Computed values

We ran PBEsol on the neutral S vacancy (V_S) (site 3 of 3) in Cu₂UBa₂S₅ [C2/m] (30-atom simulation cell) and found that its M_tot per cell is 6 μ_B and its largest atomic spin magnetic moment is 1.776 μ_B.

When a neutral Sr-on-Nb antisite in Sr2FeNbO6 [P21/c] (40-atom cell) is calculated with PBEsol+U (remark: not the ground state), the M_tot per cell is 17 μ_B.

We ran r2SCAN+D3(BJ) on V substituting for S in GaS [R-3m] (12.5% V) (remark: doubtful: the moment doesn't fit the electron count, so bands are partly filled on this k-mesh) and found that its M_tot per cell is 2.44 μ_B and its largest atomic spin magnetic moment is 2.333 μ_B.

When Ta substituting for Sc (site 2 of 2) in Y3ScO6 [R-3] (1 in 4) is calculated with LDA, the M_tot per cell is 1.995 μ_B and the largest atomic spin magnetic moment is 1.210 μ_B.

We ran AM05 on Ba at the Y position (Ba_Y) in M-TaYO₄ [C2/c] (1 in every 4 substituted) and found that its M_tot per cell is 0.999 μ_B and its largest atomic spin magnetic moment is 0.342 μ_B.

We ran PBEsol on P at the O position (P_O) in Cu₂SrO₂ [I4₁/amd] (1 in every 20 substituted) and found that its M_tot per cell is 1 μ_B and its largest atomic spin magnetic moment is 0.164 μ_B.

When a neutral Li interstitial defect (Liᵢ) in Al₂Ga₅P₇ [R3m] (42-atom simulation cell) is calculated with r²SCAN (remark: doubtful), the M_tot per cell is 0.001 μ_B and the largest atomic spin magnetic moment is 0.000 μ_B.

We ran r²SCAN on Hf at the Zn position (Hf_Zn) in ilmenite-type TiZnO₃ [R3̄] (25% Hf doping) and found that its M_tot per cell is 2 μ_B and its largest atomic spin magnetic moment is 0.650 μ_B.